DFT results

crystal, symmetry, case, theory, average DOS within approximately ±0.4 eV of the Fermi level [states/eV per atom]
TiTa3Nb2C3, "P3m1, no. 156", "neutral point defect Nb_Ta (site 3 of 3), 36-atom cell", DFT-r2SCAN, 0.458